| Crystal | Case | Method | Remark | Result |
|---|---|---|---|---|
| the reaction MoO2(NH)Cl* → MoO2(NH)* + Cl* on Mo/N-terminated β-Mo2N(001) | - | r2SCAN+rVV10//rev-vdW-DF2 | the same calculation in rev-vdW-DF2 missed its lab check; the program warned about an electronic state | Ea from the adsorbed reactant 0.21 eV |
| amorphous multicomponent oxide with In, Ga and Zn cations in a mole ratio of 1:2:1 | O atom (bonded to 1 In and 2 Ga; 3.85 Å from the defect) at interstitial H (charge +1; as a hydroxyl; nearest metals Ga at 2.5 Å, In at 2.7 Å, Zn at 2.7 Å, In at 2.9 Å and Ga at 2.9 Å) | LAK on r2SCAN geometries | such values missed their lab check; a learned potential made the glass | ¹⁷O quadrupolar coupling constant C_Q 4.96 MHz |
| free pair of neutral lithium and gold atoms | most stable electronic state found, plus sign indicates excess positive charge on the Au side | scalar-relativistic r2SCAN | - | dipole moment at R = 0.4 Å -2.14 D; dipole moment at R = 0.45 Å -2.06 D; dipole moment at R = 0.5 Å -1.99 D; dipole moment at R = 0.6 Å -2.06 D; dipole moment at R = 0.7 Å -2.59 D; dipole moment at R = 0.8 Å -3.58 D |
| a-In-Ga-Zn-O (In:Ga:Zn = 2:1:2) containing an H_i defect | q = -1, d(H–Zn) = 1.59 Å, 1.87 Å, d_min(H···O) = 2.72 Å | DFT-r2SCAN | a learned potential made the glass; this method's wavenumbers just missed their lab check | maximum harmonic vibrational wavenumber of H 1649 cm^-1; net atomic charge of H from Bader analysis -0.40 e |